Simulation summary

We ran r2SCAN on Sr2TiIrO6 (C2/m) and found that its mean Bader charge (Sr) is 1.64 e, its mean Bader charge (Ti) is 2.29 e, its mean Bader charge (Ir) is 1.81 e and its mean Bader charge (O) is -1.23 e.